Calculated properties

[r2SCAN+rVV10] C10H8Br2HgN2S2 (C2/c): distance to the next valence band = 0.00 eV
[r2SCAN+rVV10] C18H13Br3N2O (P-1): distance to the next valence band = 0.00 eV
[r2SCAN+rVV10] CsRb3Ag2Sb2 (Pm): distance to the next valence band = 0.08 eV
[r²SCAN] K₂PbAs₂O₇ (No. 155): distance to the next valence band = 0.75 eV
[r²SCAN] Pb(OH)₂ (No. 8): distance to the next valence band = 0.48 eV
[r²SCAN] Li5BrO6 (C2/m): distance to the next valence band = 0.06 eV
[r²SCAN] Ca8Sb4H2O (I4/mmm): distance to the next valence band = 0.11 eV
[r2SCAN+rVV10] SrSn₅Te₆ (No. 12): distance to the next valence band = 0.17 eV
[r2SCAN+rVV10] KSc(C₂O₄)₂·2H₂O (No. 180): distance to the next valence band = 0.00 eV
[r2SCAN+rVV10] C₁₀H₆F₄I₂N₂S (No. 2): distance to the next valence band = 0.22 eV
[r²SCAN] Sc(TeO₃)F (No. 52): distance to the next valence band = 0.00 eV
[r²SCAN] NH₄ZnBP₂O₈ (No. 2): distance to the next valence band = 0.02 eV